DFT results

PBE gives orthorhombic Hf4CN(010) (Cmmm, no. 65) (11.3-Å-thick slab) a density of states within about 0.2 eV of the Fermi level of 0.706 states/eV per atom.
PBEsol gives monoclinic Pd2Au3Ag (C2/m, no. 12) a density of states within about 0.2 eV of the Fermi level of 0.341 states/eV per atom.
PBEsol predicts that orthorhombic Ru2Si(001) (Pnma, no. 62) (11.1-Å-thick slab) has a density of states within about 0.2 eV of the Fermi level of 0.837 states/eV per atom.
PBE gives MnP-type MoAs (Pnma, no. 62) a density of states within about 0.2 eV of the Fermi level of 0.618 states/eV per atom.
PBE+D3(BJ) predicts that rhombohedral Hg2AsI (R3m, no. 160) has a density of states within about 0.2 eV of the Fermi level of 0.088 states/eV per atom.
LDA gives a slab model of the (001) surface of TiGe2 (roughly 11 Å in thickness, outermost Ti sites occupied by Si) a density of states within about 0.2 eV of the Fermi level of 0.405 states/eV per atom.
r2SCAN+rVV10 predicts that cubic Cu(110) (Fm-3m, no. 225) (5.0-Å-thick slab) has a density of states within about 0.2 eV of the Fermi level of 0.336 states/eV per atom.
rev-vdW-DF2 gives the (100) surface of LaRuSi3 (I4mm) (4.3 Å film) a density of states within about 0.2 eV of the Fermi level of 0.627 states/eV per atom.
PBE predicts that hexagonal ordered Zr0.5Ti0.5N(11-20) (P-6m2, no. 187) (6.1-Å-thick slab) has a density of states within about 0.2 eV of the Fermi level of 0.566 states/eV per atom.
PBE gives Mg2PtSi (P63/mmc) a density of states within about 0.2 eV of the Fermi level of 0.221 states/eV per atom.
revPBE gives tetragonal TiCo2Al2(110) (I4mm, no. 107) (6.0-Å-thick slab) a density of states within about 0.2 eV of the Fermi level of 0.958 states/eV per atom.
PBE predicts that orthorhombic Mo2Pt3Pd(110) (Pmm2, no. 25) (4.5-Å-thick slab) has a density of states within about 0.2 eV of the Fermi level of 0.838 states/eV per atom.
r2SCAN+rVV10 gives a two-dimensional structure of monoclinic PdTa2S2Se4 (Cm, no. 8) (2-layer) a density of states within about 0.2 eV of the Fermi level of 0.124 states/eV per atom.
r2SCAN predicts that C40 VSi2 (P6422, no. 181) has a density of states within about 0.2 eV of the Fermi level of 0.551 states/eV per atom.
PBEsol gives orthorhombic TiTaAl4(010) (Amm2, no. 38) (7.9-Å-thick slab) a density of states within about 0.2 eV of the Fermi level of 0.522 states/eV per atom.
PBE+D3(BJ) gives a two-dimensional structure of orthorhombic ScVTe10 (Amm2, no. 38) (1L) (remark: doubtful) a density of states within about 0.2 eV of the Fermi level of 0.392 states/eV per atom.